{"compound": "wurtzite CoO(0001) with 5.7 bridging OH per nm² (a model of cobalt's native oxide) versus amorphous SiO2 with 4.1 OH per nm²", "system": "initial uptake of bis(acetylacetonato)dicarbonylruthenium with no inhibitor, precursor at 10 Pa", "method": "transition-state theory on HSE06-D3(BJ)//r2SCAN+rVV10 (no better than guessing on published processes)", "remark": "r2SCAN+rVV10 missed its lab check on sticking probabilities; first steps on ideal surfaces, not a film's selectivity; one patch of a glass that a learned potential made; the limits are for a further step that takes 1 s or no time; the slab has a lower form; this approach missed its lab check on selectivity; uptake on SiO2 is rough; uptake on oxidised Co may be too low", "log₁₀ of uptake rate on oxidized Co over SiO2 (lower limit, 150 °C)": -4.2, "upper limit of the base-10 logarithm of the uptake rate on oxidised cobalt relative to SiO2 at 150 °C": 2.7}